Calculated properties

We ran r²SCAN on S-site O paired with S-site O in 2H-MoS2 (space group P6_3/mmc, no. 194) (2H polytype, at the measured lattice, charge 0, D3h symmetry) and found that its mean distance from O to 3 Mo neighbours (for the other of the defect's two O) is 2.060 Å, its mean distance from O to 3 Mo neighbours (for one of the defect's two O) is 2.060 Å and its net spin moment is 0 μB.